Computed values

At the HISS level, vacant O site near the boundary between non-crystalline HfO2 and non-crystalline In2O3 (6.5 Å into the amorphous In2O3 from interface 1, at a site bonded to 4 In) (remark: one site in one model; one charge is only metastable; the glass itself may hold the carrier; a lower structure may be missing; the same calculation in HSE06 missed its lab check) shows a thermodynamic charge-state transition energy (+2/0) measured from the valence band top of amorphous In2O3 of 3.21 eV.
According to CCSD(T)//ωB97X-D3(BJ), the gas-phase dissociative ionization e⁻ + SiMe2F → SiMe2 + F⁺ + 2 e⁻ (remark: not checked against measurements) has a minimum energy thermochemically required for the reaction at 0 K of 22.81 eV.